We ran r2SCAN+rVV10 on a C atom (in a molecule with no bond to the surface; bonded to H, O and C) of intact adsorbed benzaldehyde on α-cristobalite SiO2(101) surface with 2.4 OSi(CH3)3 and 2.4 OH groups per nm² (surface coverage 0.61 nm⁻²) (remark: one of several forms of this termination; at best metastable, as a reacted form is lower) and found that its d(C–H) is 1.10 Å, its d(C–O) is 1.22 Å, its carbon–carbon bond length is 1.46 Å and its height above the topmost non-hydrogen atom of the adsorbate-free surface is -1.2 Å.